First-principles data

Ga₃Pt₈Ge in Pm, no. 6 by DFT-r2SCAN => mean Bader charge (Pt) -0.46 e, mean Bader charge (Ga) 0.94 e, mean Bader charge (Ge) 0.83 e
Fe₈NbY₃ in R3m, no. 160 by DFT-r2SCAN => mean Bader charge (Y) 1.43 e, mean Bader charge (Nb) 0.60 e, mean Bader charge (Fe) -0.61 e
Au₆PdHf₂ in C2/m, no. 12 by DFT-r2SCAN => mean Bader charge (Hf) 1.91 e, mean Bader charge (Pd) -0.49 e, mean Bader charge (Au) -0.56 e
Al₃Pt₁₂Mn in P4/mmm, no. 123 by DFT-r2SCAN => mean Bader charge (Mn) 1.12 e, mean Bader charge (Pt) -0.64 e, mean Bader charge (Al) 2.17 e
RuIn₃Na₃O₈ in R3̄m, no. 166 by DFT-r2SCAN => mean Bader charge (Na) 0.88 e, mean Bader charge (In) 1.89 e, mean Bader charge (Ru) 1.81 e, mean Bader charge (O) -1.26 e
Y₆SiP₂S₃ in C2/m, no. 12 by DFT-r2SCAN => mean Bader charge (Y) 1.80 e, mean Bader charge (Si) -2.10 e, mean Bader charge (P) -1.99 e, mean Bader charge (S) -1.57 e
Tm2V2O7 in Fd-3m by r2SCAN+U => mean Bader charge (Tm) 2.24 e, mean Bader charge (V) 2.26 e, mean Bader charge (O) -1.28 e
C₂₆H₃₀N₁₂O₈ in P1̄, no. 2 by r2SCAN+rVV10 => mean Bader charge (C) 0.71 e, mean Bader charge (H) 0.24 e, mean Bader charge (O) -1.25 e, mean Bader charge (N) -1.30 e
PbLiCsF₆ in P312, no. 149 by DFT-r2SCAN => mean Bader charge (Cs) 0.95 e, mean Bader charge (Li) 0.92 e, mean Bader charge (Pb) 2.48 e, mean Bader charge (F) -0.73 e
ScNb2Fe9 in R-3m by DFT-r2SCAN => mean Bader charge (Sc) 1.60 e, mean Bader charge (Nb) 0.91 e, mean Bader charge (Fe) -0.38 e
CrAsO₄ (chromium arsenate) in I4₁md, no. 109 by r2SCAN+U => mean Bader charge (Cr) 1.93 e, mean Bader charge (As) 2.86 e, mean Bader charge (O) -1.20 e
AgCaCl₃ in C2/m, no. 12 by r2SCAN+rVV10 => mean Bader charge (Ag) 0.58 e, mean Bader charge (Ca) 1.60 e, mean Bader charge (Cl) -0.73 e
Ni6SbAs in P4/mmm by DFT-r2SCAN => mean Bader charge (Ni) -0.02 e, mean Bader charge (Sb) 0.31 e, mean Bader charge (As) -0.20 e
YBaS₂ in R3̄m, no. 166 by r2SCAN+rVV10 => mean Bader charge (Ba) 1.23 e, mean Bader charge (Y) 1.88 e, mean Bader charge (S) -1.56 e
Hf(CN₂)₂ (hafnium carbodiimide) in Pbcn, no. 60 by DFT-r2SCAN => mean Bader charge (Hf) 2.66 e, mean Bader charge (C) 1.88 e, mean Bader charge (N) -1.60 e
Sn₂In₂Ba₃ in C2/m, no. 12 by DFT-r2SCAN => mean Bader charge (Ba) 1.22 e, mean Bader charge (In) -0.65 e, mean Bader charge (Sn) -1.18 e
Rh₂CoTe₆ in C2/m, no. 12 by r2SCAN+rVV10 => mean Bader charge (Co) 0.12 e, mean Bader charge (Rh) -0.24 e, mean Bader charge (Te) 0.06 e
Ag₅TeSe₂ in I4/mmm, no. 139 by r2SCAN+rVV10 => mean Bader charge (Ag) 0.29 e, mean Bader charge (Te) -0.36 e, mean Bader charge (Se) -0.53 e
KBi2Cl8 in Cmmm by r2SCAN+rVV10 => mean Bader charge (K) 0.91 e, mean Bader charge (Bi) 1.80 e, mean Bader charge (Cl) -0.56 e
InPd₈Fe₂ in C2/m, no. 12 by DFT-r2SCAN => mean Bader charge (Fe) 0.81 e, mean Bader charge (Pd) -0.30 e, mean Bader charge (In) 0.81 e
IrPd3Al4 in P4/mmm by DFT-r2SCAN => mean Bader charge (Ir) -2.53 e, mean Bader charge (Pd) -1.77 e, mean Bader charge (Al) 1.96 e
Ga₃RuGd in Pm3̄m, no. 221 by DFT-r2SCAN => mean Bader charge (Gd) 1.46 e, mean Bader charge (Ru) -0.95 e, mean Bader charge (Ga) -0.17 e
In₃Pt₄Y₂Ge in P4̄m2, no. 115 by DFT-r2SCAN => mean Bader charge (Y) 1.81 e, mean Bader charge (Pt) -1.23 e, mean Bader charge (In) 0.45 e, mean Bader charge (Ge) -0.07 e
Ir₂TiScCa in I4̄m2, no. 119 by DFT-r2SCAN => mean Bader charge (Ca) 1.41 e, mean Bader charge (Sc) 1.48 e, mean Bader charge (Ti) 1.32 e, mean Bader charge (Ir) -2.10 e
NaYCO₃F₂ in Pnma, no. 62 by DFT-r2SCAN => mean Bader charge (Na) 0.91 e, mean Bader charge (Y) 2.38 e, mean Bader charge (C) 2.39 e, mean Bader charge (O) -1.34 e, mean Bader charge (F) -0.83 e
NiMgGe₂O₆ in C2/c, no. 15 by r2SCAN+U => mean Bader charge (Mg) 1.77 e, mean Bader charge (Ni) 1.39 e, mean Bader charge (Ge) 2.47 e, mean Bader charge (O) -1.35 e
SrCaIrO6 in P-31c by DFT-r2SCAN => mean Bader charge (Sr) 1.69 e, mean Bader charge (Ca) 1.60 e, mean Bader charge (Ir) 2.61 e, mean Bader charge (O) -0.98 e
C20H26CdN4O12S2 in P-1 by r2SCAN+rVV10 => mean Bader charge (N) -1.36 e, mean Bader charge (H) 0.32 e, mean Bader charge (Cd) 1.39 e, mean Bader charge (C) 0.20 e, mean Bader charge (O) -1.37 e, mean Bader charge (S) 4.06 e
Bi₂K₂O₅ in P1, no. 1 by DFT-r2SCAN => mean Bader charge (K) 0.86 e, mean Bader charge (Bi) 2.12 e, mean Bader charge (O) -1.19 e
NbZrYN₃ in P2₁/m, no. 11 by DFT-r2SCAN => mean Bader charge (Y) 1.91 e, mean Bader charge (Zr) 2.06 e, mean Bader charge (Nb) 1.49 e, mean Bader charge (N) -1.82 e
RhLaF₆ in R3̄, no. 148 by DFT-r2SCAN => mean Bader charge (La) 2.41 e, mean Bader charge (Rh) 1.71 e, mean Bader charge (F) -0.69 e
Al₅Ir₄Nb in P4/mmm, no. 123 by DFT-r2SCAN => mean Bader charge (Nb) 0.01 e, mean Bader charge (Ir) -2.42 e, mean Bader charge (Al) 1.93 e